Simulation summary

Compound	Symmetry	System	Functional	Result	lab value
ZrCoNi$_2$P	No. 25	nonmagnetic calculation	r2SCAN+rVV10	ρ 7.77 g/cm3; cohesive energy of the solid 5.48 eV/atom; DOS(E$_F$) 1.225 per eV per atom	-
SrLa2ZnO5	P4/mmm	-	DFT (r2SCAN)	ρ 5.89 g/cm3; energy relative to competing phases 300 meV per atom; cohesive energy of the solid 5.59 eV/atom	-
ScIBr	No. 160	-	r2SCAN+rVV10	ρ 4.74 g/cm3; energy relative to competing phases 29 meV per atom; cohesive energy of the solid 3.90 eV/atom	-
CoF$_2$ (cobalt difluoride)	No. 136	-	r2SCAN+U	ρ 4.58 g/cm3; energy relative to competing phases -365 meV per atom	density = 4.46 g/cm³ (tetragonal)
SrI$_2$Br$_4$	No. 88	-	r2SCAN+rVV10	ρ 4.45 g/cm3; energy relative to competing phases 77 meV per atom; cohesive energy of the solid 2.54 eV/atom	-
FrDy$_2$AlO$_5$	No. 187	-	DFT (r2SCAN)	ρ 8.09 g/cm3; energy relative to competing phases 245 meV per atom	-
NbPO$_5$ (niobium oxide phosphate)	No. 15	-	DFT (r2SCAN)	ρ 4.30 g/cm3; energy relative to competing phases 226 meV per atom; cohesive energy of the solid 5.88 eV/atom	-
ZrMnNi$_2$Ga$_2$	No. 164	-	DFT (r2SCAN)	ρ 7.52 g/cm3; energy relative to competing phases 79 meV per atom; cohesive energy of the solid 4.43 eV/atom; DOS(E$_F$) 0.43 per eV per atom	-
Ir$_2$O$_2$F$_3$	No. 44	-	DFT (r2SCAN)	ρ 9.61 g/cm3; cohesive energy of the solid 4.45 eV/atom; DOS(E$_F$) 0.284 per eV per atom	-
BaSrGa2Se5	Pbca	-	DFT (r2SCAN)	ρ 4.99 g/cm3; energy relative to competing phases 25 meV per atom; cohesive energy of the solid 3.96 eV/atom	-
BeMnF$_6$	No. 44	-	r2SCAN+U	ρ 2.90 g/cm3; energy relative to competing phases 15 meV per atom	-
LiCuMg6O8	Fm-3m	-	r2SCAN+U	ρ 3.92 g/cm3	-
InZr$_2$SiN$_5$	No. 194	-	DFT (r2SCAN)	ρ 6.27 g/cm3; energy relative to competing phases 311 meV per atom; cohesive energy of the solid 5.69 eV/atom	-
HfV6Rh	Pm	-	DFT (r2SCAN)	ρ 8.36 g/cm3; energy relative to competing phases 104 meV per atom; cohesive energy of the solid 5.12 eV/atom; DOS(E$_F$) 0.86 per eV per atom	-
CaTh$_2$Sc	No. 123	-	DFT (r2SCAN)	ρ 7.11 g/cm3; energy relative to competing phases 139 meV per atom; cohesive energy of the solid 4.36 eV/atom	-
Mg$_5$Sn(CN$_2$)$_6$	No. 164	-	DFT (r2SCAN)	ρ 2.87 g/cm3; cohesive energy of the solid 5.34 eV/atom	-